DFT results

## LiSnP in P63mc
r2SCAN+rVV10 results
computed band-gap energy: 0.4 eV

## Cs8Pb7SnO12 in Pm
HSE results
computed band-gap energy: 3.1 eV